Simulation summary

[GGA-PBEsol] K2Ag2TiS4 in P1 (remark: doubtful: the gap is so narrow that the bands may be inverted): direction-averaged hole mass mh (harmonic mean) = 1.173 m_e
[r2SCAN meta-GGA] trigonal MgHg₂Zn₃Te₆ in P3m1, trigonal, under biaxial strain of -3.6% in the (101̄0) plane: direction-averaged hole mass mh (harmonic mean) = 0.233 m_e, strain-induced change in total energy = 20.15 meV/atom, average in-plane stress (tensile positive) = -2.809 GPa
[r2SCAN meta-GGA] trigonal La₂Y₃LuO₉ in P3m1, trigonal (remark: doubtful): direction-averaged hole mass mh (harmonic mean) = 6.658 m_e
[mBEEF] hexagonal RbBeAs in P6₃/mmc, hexagonal: direction-averaged hole mass mh (harmonic mean) = 0.359 m_e
[GGA-PBEsol] tetragonal SrCu₂O₂ in I4₁/amd, tetragonal, under biaxial strain of +1% in the (001) plane: direction-averaged hole mass mh (harmonic mean) = 0.707 m_e, strain-induced change in total energy = 0.670 meV/atom, average in-plane stress (tensile positive) = 0.932 GPa
[TASK] CdTiN2 in P3m1, on the lattice of ZnTiN2: direction-averaged hole mass mh (harmonic mean) = 0.419 m_e
[r²SCAN+D3(BJ)] triclinic C₅H₁₃N₃O₃ in P1̄, triclinic, under biaxial strain of -2% in the (001) plane (remark: doubtful): direction-averaged hole mass mh (harmonic mean) = 7.079 m_e
[GGA-PBEsol] Hf2Si5C7 in R3m: direction-averaged hole mass mh (harmonic mean) = 0.709 m_e